the aqueous cleavage of the Si-O bond of SiF3-OPO(OH)2 (a cluster model of phosphosilicate glass) by HF, 3 further explicit waters, etchant at 1 mol/L, associative path by ωB97M-V/SMD//B3LYP-D4 (remark: this method missed its lab check) => free energy of adduct intermediate IM3 with respect to the isolated reactants at 25 °C -26.9 kJ mol⁻¹, free-energy change at 25 °C on going from the separated reactants to the fourth transition state (in which Si–O breaks and H is transferred) -25.7 kJ mol⁻¹, G(product complex) − G(separated reactants) at 25 °C -33.2 kJ mol⁻¹
the aqueous cleavage of the Si-O bond of SiF3-OSi(OSiH3)3 (a cluster model of SiO2) by water, 3 further explicit waters, in pure water, associative path by LC-ωPBE-D3(BJ)/SMD//B3LYP-D4 (remark: this method missed its lab check) => free energy of adduct intermediate IM3 with respect to the isolated reactants at 25 °C 13.6 kJ mol⁻¹, ΔG(TS4) vs. separated reactants (Si–O cleavage, 25 °C) 31.9 kJ mol⁻¹, G(product complex) − G(separated reactants) at 25 °C 22.6 kJ mol⁻¹